First-principles data

- silver subfluoride (Ag2F) in No. 164: PW91 heat of formation -0.72 eV/atom; vs expt.: formation enthalpy -210.7 kJ/mol (anti-CdI2 type, 298 K)
- A15 PtV3: DFT-PBEsol heat of formation -0.45 eV/atom
- HgS2Zn in No. 156: DFT-PBE heat of formation -0.44 eV/atom
- AsGaIn2P2 in No. 119: DFT (LDA) (remark: doubtful: it includes the strain energy of another functional's geometry) heat of formation -0.24 eV/atom
- AgAlCu in No. 216: DFT-r2SCAN heat of formation 0.13 eV/atom
- B6Hf2Mg in No. 166: DFT-PBEsol heat of formation -0.72 eV/atom
- Ge3W2 in No. 139: DFT-PBEsol heat of formation 0.14 eV/atom
- Hf3ZrNi4Sn4 in P-43m: DFT (LDA) heat of formation -0.73 eV/atom
- AsGaPTl in No. 160: r2SCAN+rVV10 (remark: doubtful: it includes the strain energy of another functional's geometry) heat of formation -0.13 eV/atom
- antiperovskite CdNNi3: DFT-PBE (remark: doubtful: it includes the strain energy of another functional's geometry) heat of formation -0.04 eV/atom
- Ni2PtTi in No. 225: SevenNet-0 (machine-learned potential) heat of formation -0.54 eV/atom
- Ge3Na in No. 221: DFT-PBEsol heat of formation 0.10 eV/atom
- LaIr3B2 in P6/mmm: DFT-PBEsol heat of formation -0.65 eV/atom
- Ge3Mg8Si in No. 221: DFT-r2SCAN heat of formation -0.31 eV/atom
- C2TiZr in No. 123, superlattice with a 1 + 1 repeat: PET-OMat-S (machine-learned potential) heat of formation -0.80 eV/atom
- Ta3TiC4 in P4/mmm: PET-OMat-S (machine-learned potential) heat of formation -0.74 eV/atom